DFT results

Q: What does DD-r2SCAN give for the complex formed by a sulfur-on-oxygen substitution and a nitrogen-on-oxygen substitution (S_O–N_O) in α-quartz silicon(IV) oxide (lowest-energy structure taken separately for each charge) (remark: its two charges lie on unlike sites or axes; not checked against measurements)?
A: The transition level above valence band (+1/0) is 4.57 eV, the pressure coefficient of the transition level's height above the valence band (+1/0) is 176 meV/GPa and the pressure coefficient of the transition level's depth below the conduction band (+1/0) is -47 meV/GPa.

Task: estimate the HSE06 result for a bismuth-on-niobium substitution (Bi_Nb) in trigonal lithium metaniobate (remark: spin-orbit coupling matters here, and is left out; the carriers may be the host's own; a charge may not be stable; the host's gap is unsure).
Answer: transition level above valence band (+4/0) 1.17 eV and transition level below conduction band (+4/0) 3.96 eV

Task: estimate the HSE06 result for the complex formed by a tantalum-on-zirconium substitution and a scandium-on-zirconium substitution (Ta_Zr–Sc_Zr) in m-zirconium oxide (lowest-energy structure taken separately for each charge) (remark: its two charges lie on unlike sites or axes; not checked against measurements).
Answer: transition level above valence band (0/-1) 4.82 eV, pressure coefficient of the transition level's height above the valence band (0/-1) 11 meV/GPa and pressure coefficient of the transition level's depth below the conduction band (0/-1) -14 meV/GPa

Task: estimate the r2SCAN+rVV10 with HSE06 band edges result for an antimony-on-cadmium substitution (Sb_Cd) in ordered Mg0.75Cd0.25Te (space group P-43m, no. 215) (alloy with ordered site occupancies) (remark: spin-orbit coupling matters here, and is left out; the host's gap may be too narrow).
Answer: transition level above valence band (+1/0) 1.69 eV, transition level below conduction band (+1/0) 1.07 eV, transition level above valence band (0/-1) 2.22 eV and transition level below conduction band (0/-1) 0.54 eV